Ce-alloyed polar Pca2₁ HfO2 with Ce on 6.25% of cation sites ((111) film at -1% biaxial strain, one quasi-random Hf30Ce2O64 cell) was studied in r²SCAN+rVV10, where its mean net Bader charge of Ce equals 2.41 e, its mean net Bader charge of Hf equals 2.73 e and its mean net Bader charge of O equals -1.35 e.
Within LAK on r²SCAN geometries, an O atom (bonded to 2 In and 1 Ga; 3.60 Å from the defect) at an O vacancy (charge 0; the missing O was bonded to 2 In and 2 Ga; nearest metals Ga at 1.5 Å, In at 1.9 Å, In at 2.3 Å, Ga at 2.5 Å and Ga at 3.4 Å) in amorphous In-Ga oxide (In:Ga = 1:2) (remark: such values missed their lab check; a learned potential made the glass) is found to have a ¹⁷O QCC (C_Q) of 3.65 MHz.
An O atom (neighbours Ga at 1.79 Å (which has 4 O), In at 2.09 Å (5 O), In at 2.10 Å (6 O)) in amorphous In-Ga-Zn oxide (In:Ga:Zn = 4:1:1) (defect-free, quenched sample 2, 1 eV broadening, energy scale calibrated to ZnO's measured peak) was studied in LAK with a full core hole on r²SCAN geometries (remark: such values missed their lab check; a learned potential made the glass), where its E_onset (O K-edge, σ = 0.25 Mb) equals 532.11 eV, its O K-edge XAS centroid (528–548 eV) equals 538.83 eV, its 1st peak energy in O K-XANES (of 2 peaks) equals 534.0 eV and its energy of the 2nd of 2 maxima in the oxygen K-edge X-ray absorption spectrum equals 544.2 eV.
Zn_{Si} in sinoite (N2OSi2) (charge -1, spin 1/2, about C1 symmetry, nucleus: Si with 1 O at 1.62 Å and 3 N at 1.71 to 1.73 Å, 1.73 Å from the atom with the most spin, the higher in isotropic coupling's size of 2 such) was studied in DD-PBE0 on HSE06 geometries, where its spin density integrated over the atom's Voronoi cell equals 0.000 electrons.
A surface O atom (bonded to H and 3 La; 0.4 Å above the adsorbate-free surface's top heavy atom) beside reacted acetic acid (split into C2H3O2 (on La) and H (on O)) on pristine (0001) facet of hexagonal-phase La2O3 (coverage 0.83 per nm²) was studied in r²SCAN ΔSCF on r²SCAN+rVV10 geometries (remark: its lab check passed, but had no case like this; other products may be lower; a little less sure, as it converged slowly), where its O 1s core-level binding energy (CLBE, from the surface's pre-adsorption vacuum level, aligned to one measured peak) equals 535.97 eV.
GaN in the flat-layer P6_3/mmc-type hexagonal structure (planarity imposed), 41.7% of cation sites occupied by Sc (stress-free, one quasi-random Ga28Sc20N48 cell) was studied in r²SCAN+rVV10, where its unit-cell parameter a equals 3.488 Å and its lattice constant c equals 4.515 Å.
Within rev-vdW-DF2, an adatom of Ag on free-standing monolayer phosphorene is found to have a charge state with the lowest formation energy at midgap EF of 0.00 e.
Sn single atom on divacancy-defective freestanding h-BN monolayer (at the transition state for passing through) was studied in r²SCAN+rVV10, where its magnitude of z relative to the sheet midplane equals 0.00 Å, its electrons lost by Sn according to Bader charge analysis equals 1.29 e, its local magnetic moment on the Sn atom from Hirshfeld partitioning equals 0.00 μB, its total magnetization equals 0 μB, its minimum Sn–N distance equals 2.00 Å and its minimum Sn–B distance equals 2.16 Å.
Within r²SCAN + dilute-defect thermodynamics, Re_{i} in AlRe2 [#139] (remark: not checked against measurements; a host atom left its site as it relaxed; may not be converged with the cell's size) is found to have a low-temperature effective formation energy at exact stoichiometry of 8.14 eV.
Within PBE0-D3(BJ)/SMD//B3LYP-D4, attack by HF2⁻(aq) on the SiON model cluster Si(NHSiH3)(OSiH3)(OH)-NHSiH3 with rupture of the Si–N bond (3 further explicit waters, etchant at 1 mol/L, associative path) (remark: this method missed its lab check) is found to have a Gibbs energy change ΔG for forming the prereaction complex from the separated reactants at 25 °C of 16.9 kJ mol⁻¹, a first transition-state free energy referenced to the reactants at infinite separation (silicon–fluorine bond formation, 25 °C) of 50.1 kJ mol⁻¹, a G_rel of the 1st intermediate (adduct, T = 25 °C, referenced to separated reactants) of 28.5 kJ mol⁻¹, a ΔG(TS2, 2 H transfers) vs. separated reactants at 25 °C of 40.8 kJ mol⁻¹, a free energy of intermediate 2 (an adduct) with respect to the isolated reactants at 25 °C of 13.3 kJ mol⁻¹ and a relative free energy ΔG of the adduct INT3 at 25 °C with the separated reactants as reference of 14.1 kJ mol⁻¹.
The etch step *AlBr + *Br → AlBr2(g) (the Al is an adatom, and takes Br from the terrace) on Al(111) with 3.6×10¹⁴ cm⁻² Br adsorbed on the terrace (1.10 nm² cell) was studied in rev-vdW-DF2//r²SCAN+rVV10 (remark: not checked against measurements; the open-shell product is less sure), where its desorption energy of the gaseous reaction product equals 2.26 eV.
the gas-phase fragmentation of AlCl2(OH2)⁺ to Cl⁺ and neutral AlCl(OH2) was studied in ωB97M-V//ωB97X-D3(BJ) (remark: not checked against measurements), where its reaction energy for dissociation at 0 K equals 10.13 eV.
Ni on Hf's site in monoclinic HfO2 [P21/c] (charge +2, spin 1, about C1 symmetry, nucleus: O with 3 Hf at 2.06 to 2.12 Å, 4.67 Å from the atom with the most spin) was studied in HSE06 (remark: a lower, rearranged state exists), where its principal component of A(¹⁷O) with the smallest absolute value equals 0.86 MHz, its ¹⁷O principal hyperfine coupling constant (middle by magnitude) equals 1.10 MHz, its largest-magnitude principal value of the ¹⁷O hyperfine tensor equals -22.2 MHz and its core spin-polarisation contribution to A_iso(¹⁷O) equals 6.51 MHz.
Within RPBE//rev-vdW-DF2, MoO(NH)(OH) on β-Mo2N(001) with both Mo and N atoms in the terminating layer (remark: the same calculation in rev-vdW-DF2 missed its lab check) is found to have a formation energy (reference phases: Mo(s), NH3(g), H2O(g), H2(g)) of -1.16 eV.
inward nitrogen diffusion at RuAl(100) (Al-terminated) (1.4 N atoms/nm², from its most stable site on the surface to that up to 2.15 Å deep) was studied in BEEF-vdW + harmonic transition-state theory on rescaled rev-vdW-DF2 geometries and vibrations (remark: not checked against measurements), where its log₁₀[k(200 °C)/s⁻¹] equals -17.1, its log₁₀[k(300 °C)/s⁻¹] equals -11.9 and its log₁₀[k(400 °C)/s⁻¹] equals -8.2.
Within transition-state theory on r²SCAN+rVV10, the reaction Si-OH + H2 → Si-H + H2O of one molecule with one Si-OH bond in a-SiO2 with OH:Si = 1:6 (Si36O75H6 cell) (at one 1.62 Å bond picked as typical, with the attacked Si bonded to 4 O, and the leaving O to 1 H and 1 Si at an angle of 116° to the bond) (remark: not checked against measurements; the glass is a bond-switching model; no tunnelling or back reaction) is found to have a log10 of the pre-exponential factor in s⁻¹ at 900 °C, including the zero-point contribution of 11.3.